boron nitride (BN) (P-6m2), nanosheet, number of layers: 3
functional: optB88-vdW
ionization potential: 5.98 eV

SnO, sheet
functional: PBEsol
ionization potential: 5.41 eV

ordered Ga0.5Al0.5N (P3m1), (11-20) facet, d_slab = 7.8 Å
functional: HSE06@PBE
ionization potential: 6.52 eV

beta-silicon nitride, (0001) facet, d_slab = 5.9 Å
functional: PBEsol
ionization potential: 6.19 eV

CdI2-type platinum diselenide, nanosheet, 1 ML
functional: LDA
ionization potential: 5.83 eV

ordered PbS0.5Se0.5 (R3m), (11-20) facet, d_slab = 8.4 Å
functional: LDA
ionization potential: 4.83 eV

ordered ZnS0.5Se0.5 (Pmc21), (010) facet, d_slab = 13.4 Å
functional: PBE+D3(BJ)
ionization potential: 5.64 eV

In1 O4 Sc1 Zn1 (R3m), (11-20) facet, d_slab = 8.5 Å
functional: r2SCAN
ionization potential: 5.57 eV

Cl1 Cs1 I1 Tl1 (P4mm), (110) facet, d_slab = 10.5 Å
functional: HSE06@PBE
ionization potential: 5.52 eV

thortveitite-type cadmium pyroarsenate, (110) facet, d_slab = 16.7 Å
functional: PBE0@PBE
ionization potential: 8.97 eV

GeSiO4 (Cmmm), (100) surface, 9.1 Å film
functional: SCAN
ionization potential: 8.19 eV

ilmenite-type magnesium metastannate (R-3), (11-20) facet, d_slab = 10.5 Å
functional: r2SCAN+D3(BJ)
ionization potential: 7.06 eV

ordered AlSe0.5S0.5 (Pmn21), (100) facet, d_slab = 9.4 Å
functional: LDA
ionization potential: 5.36 eV

NaMgAs (P4/nmm), (001) surface, 14.4 Å film
functional: PBEsol
ionization potential: 3.03 eV

HfS2, sheet
functional: PBE
ionization potential: 6.91 eV

clinopyroxene MgGeO3 (C2/c), (001) surface, 5.1 Å film
functional: LDA
remark: doubtful: the cells may differ in a second way, such as a distortion that only some of them made, so their differences needn't come from the stated change
ionization potential: 6.77 eV

ordered Sb2Se0.5Te2.5 (C2/m), nanosheet, number of layers: 2
functional: r2SCAN+D3(BJ)
ionization potential: 4.86 eV

CsGaS2-mC16 (C2/c), (001) surface, 8.3 Å film
functional: PBEsol
ionization potential: 4.97 eV

akimotoite (MgSiO3) (R-3), (0001) surface, 9.1 Å film
functional: revTPSS
ionization potential: 4.88 eV

hafnium germanate (HfGeO4) (Cmmm), (010) facet, d_slab = 10.0 Å
functional: PBEsol
ionization potential: 7.08 eV

ordered InSe0.5S0.5 (P63mc), nanosheet, number of layers: 3
functional: r2SCAN
remark: doubtful
ionization potential: 6.20 eV

Cl2 N2 Ti1 Zr1 (Pmm2), nanosheet, number of layers: 3
functional: PBE+D3(BJ)
remark: doubtful
ionization potential: 5.27 eV

indium(III) arsenide (InAs), (110) thin film, slab thickness of about 11 Å
functional: HSE06
ionization potential: 5.24 eV

ordered Ge0.25Si0.75O2 (Immm), (001) facet, d_slab = 9.1 Å
functional: PBE+D3(BJ)
ionization potential: 7.46 eV

WMoTe4 (Cm), sheet, 2 layers
functional: PBE0@PBE
remark: doubtful
ionization potential: 5.21 eV

Hg1 Mg2 Se1 Te2 (Imm2), (100) facet, d_slab = 4.5 Å
functional: PBEsol+D3
ionization potential: 5.57 eV

Bi1 Br1 O4 Sc2, (101) thin film, approximately 7 Å thick, indexed in the ordered unit cell, with Se on the outermost O sites
functional: PBEsol
ionization potential: 6.27 eV

C1 O4 Si1 (Cc), (010) facet, d_slab = 11.7 Å
functional: PBE0@PBE
ionization potential: 10.15 eV

ordered InP0.6Sb0.4 (I-4m2), (100) facet, d_slab = 8.7 Å
functional: r2SCANh
ionization potential: 5.11 eV

Al3 Ga2 N1 P4 (Cm), (010) facet, d_slab = 5.6 Å
functional: PBE
ionization potential: 5.58 eV

Au1 In1 Se2 (R3m), (11-20) facet, d_slab = 4.3 Å
functional: PBEsol
ionization potential: 5.62 eV

CdGeBr4Cl2, sheet
functional: HSEsol
ionization potential: 7.99 eV